Calculated properties

r2SCAN+SOC predicts that Br4Cs3Fr3H2 (C2/m, no. 12) (remark: doubtful: it includes the strain energy of another functional's geometry) has an E_f of -1.45 eV per atom. HSE predicts that ZnCd3O4 (Pmmm) has an E_f of -1.09 eV per atom. OFR2 gives Al4NiRu3 (Pmmm, no. 47) an E_f of -0.69 eV per atom. GGA-PBEsol predicts that Ca3Zn3Bi2SbH3 (R3) has an E_f of -0.48 eV per atom. HSE gives LaIrGe (P4/nmm) an E_f of -0.98 eV per atom. r²SCAN gives Ba3MoS6 (C2/m, no. 12) an E_f of -1.52 eV per atom. r²SCAN predicts that BNiRh2Ti (P4/mmm, no. 123) has an E_f of -0.44 eV per atom. PET-MAD-S 1.6 (machine-learned potential) predicts that Ga2MoTi2 (C2/m, no. 12) has an E_f of -0.32 eV per atom. HSE gives Ga3AlP2Sb2 (Amm2) (remark: doubtful: it includes the strain energy of another functional's geometry) an E_f of -0.33 eV per atom. DFT-LDA gives potassium tellurite (K2TeO3) (Cc, no. 9) (remark: doubtful: it includes the strain energy of another functional's geometry) an E_f of -1.74 eV per atom. GGA-PBEsol predicts that K2Au2SeS3 (Amm2) has an E_f of -0.60 eV per atom. PET-OMAD-S (machine-learned potential) predicts that As3Hf3NP2Zr3 (Cm, no. 8) has an E_f of -1.31 eV per atom. HSE predicts that BiCuOPd (P4/nmm, no. 129) has an E_f of -0.22 eV per atom. GGA-PBEsol predicts that Cd3S3SeTeZn2 (Cm, no. 8) has an E_f of -0.60 eV per atom. GGA-PBEsol predicts that As2Ga5Sb3 (Imm2, no. 44) has an E_f of -0.18 eV per atom. PET-OMat-S (machine-learned potential) gives Cr5V3 (P4/mmm, no. 123) an E_f of -0.08 eV per atom. HSE gives CMgZr3 (Pm-3m, no. 221) (remark: doubtful: it includes the strain energy of another functional's geometry) an E_f of -0.43 eV per atom. GGA-PBEsol gives MgPb2S4Sn (P2/m, no. 10) an E_f of -0.72 eV per atom. GGA-PBEsol predicts that Cs2HgSnSe4 (I-4) has an E_f of -0.73 eV per atom. optPBE-vdW gives CrCuTe4 (P2/m) an E_f of -0.09 eV per atom. GGA-PBEsol predicts that Zn2SnPbSb4 (I-4) has an E_f of 0.04 eV per atom. r²SCAN gives Cu2LuO4Sc (P-3m1, no. 164) an E_f of -2.57 eV per atom. r2SCAN+rVV10 predicts that Mo4Se5Te3 (P3m1, no. 156) has an E_f of -0.56 eV per atom. GGA-PBEsol predicts that Al4MoPt2W (Pmmm, no. 47) has an E_f of -0.37 eV per atom. SCAN predicts that In3PSb2 (P3m1, no. 156) (remark: doubtful: it includes the strain energy of another functional's geometry) has an E_f of -0.18 eV per atom. DFT-LDA gives Ge4F4I3Br (Cm) (remark: doubtful: it includes the strain energy of another functional's geometry) an E_f of -1.41 eV per atom. HSE gives Cd2HgMgSSe3 (Pm, no. 6) an E_f of -0.81 eV per atom. r²SCAN gives IrTe2Tl (P-3m1, no. 164) an E_f of -0.30 eV per atom. r²SCAN gives O3PdSr (P6_322, no. 182) an E_f of -1.63 eV per atom. r2SCAN+D3(BJ) predicts that Mo3S2SeTe3 (Cm, no. 8) has an E_f of -0.61 eV per atom. PET-MAD-S 1.6 (machine-learned potential) predicts that At2H4Li3Na3 (C222, no. 21) has an E_f of -0.62 eV per atom. HSE predicts that HfPb2Se4 (I4/mmm, no. 139) has an E_f of -0.74 eV per atom.